DFT results

Calculations on a neutral Hg vacancy (site 2 of 3) in Cd3Hg3Se2Te4 (P3m1) (36-atom cell) with DFT (PBE) yield an average outward displacement of the defect's nearest neighbors of -0.040 Å and a largest displacement magnitude among host-lattice atoms of 0.176 Å.
With HSE06@PBE, we obtain for an As-on-O substitution (AsO) (site 3 of 3) in Ge3SiO8 (Cmmm) (sublattice concentration 1/16) a calculated maximum gap around the Fermi energy of 1.306 eV, a calculated E_gap (HOMO-LUMO) of 1.306 eV, a net spin magnetisation per cell of 1 μB and a largest local spin magnetic moment μ_spin of 0.260 μB.
With rigid-ion Morse (force field), we obtain for the (001) surface of LiAlO2 (P41212) (4.7 Å film) a surface energy of 2.00 J/m2.
Calculations on the (11-20) surface of GdYSb2 (R-3m) (4.4 Å film) with r²SCAN+D3(BJ) yield a net spin moment of 1.75 μB per atom.